DFT results

Compound  Symmetry  System  Functional  Remark  Result
cubic GaAs  -  C at the As position next to an As vacancy, net spin 1 μB at charge +1 and 0 μB at charge 0  HISS  one charge is never the lowest (negative U); one vibration describes it poorly; from an extrapolated curve; such barriers missed their lab check, and real ones can be far lower  nonradiative hole capture barrier in the Marcus approximation, charge state 0 before capture 0.05 eV
bare θ-TaN(0001), ending in Ta  -  O atom (bonded to 3 Ta of the surface) of reacted acetic acid (split into C2H3O (on Ta), O (on Ta) and H (on Ta)), coverage 1.12 per nm²  PBEsol ΔSCF on r2SCAN+rVV10 geometries  not checked against measurements; the surface is metastable, as it has a lower form; other products may be lower  BE(O 1s) + Φ(adsorbate-free surface) − BE(O 1s, O bonded to C in AcOH gas) -2.33 eV
O vacancy with added H near the amorphous Al<sub>2</sub>O<sub>3</sub>/amorphous SiO<sub>2</sub> interface  -  5.2 Å into the amorphous Al2O3 from interface 1  r²SCAN  one site in one model; includes a wider rearrangement of the stack; its depth differs with its charge; not checked against measurements  E<sub>b</sub>(H) at E<sub>F</sub> = E<sub>C</sub> of a-Al<sub>2</sub>O<sub>3</sub> (vs. free H atom, E<sub>b</sub> > 0 means bound) 2.52 eV
a-GaZnO (Ga:Zn = 5:1)  -  Ga atom (bonded to 5 O at 1.88 to 2.06 Å), defect-free, quenched sample 3  r2SCAN with semicore states  such values missed their lab check; a learned potential made the glass  ⁷¹Ga QCC (C_Q) 21.9 MHz
A-La<sub>2</sub>O<sub>3</sub>  -  Si at the La position, charge 0, spin 1/2, about Cs symmetry  PBEsol on HSE06 geometries  this charge is never the stable one; probably depends on the cell's size  sum of La atomic spin populations 0.58 electrons; sum of O atomic spin populations 0.42 electrons; sum of Si atomic spin populations 0.00 electrons
TiN(111), with a full layer of NH in the places of the next N  -  reaction N-H* + Hf(NEtMe)4 → N-Hf(NEtMe)3* + HNEtMe (first ligand exchange), 0.93 nm² cell  r2SCAN+rVV10  crowded by its periodic images  ΔZPE‡ (transition state minus adsorbed state) -0.06 eV; ZPE correction to the transition state energy, referenced to the separated reactants -0.06 eV
polar orthorhombic (Pca21) Hf0.5Zr0.5O2 with Mg on 6.25% of the cation sites and compensating vacancies on 3.12% of the O sites  -  clamped to the polar phase's (001) plane at -2% biaxial strain, in its own lowest orientation, one quasi-random Hf15Zr15Mg2O62 cell  r²SCAN  not checked against measurements  calculated energy gap (counting any defect levels) 4.29 eV
NbSi<sub>2</sub>  P6<sub>2</sub>22  free-standing 1.62 nm thick (10-10) film, 23 atomic layers, both faces Si-terminated and cut 0.66 Å above the next Si layer  r²SCAN  -  relaxed interlayer distance between layers 1 and 2 from the top 0.505 angstrom; relaxed interlayer distance between layers 2 and 3 from the top 0.612 angstrom; relaxed interlayer distance between layers 3 and 4 from the top 0.719 angstrom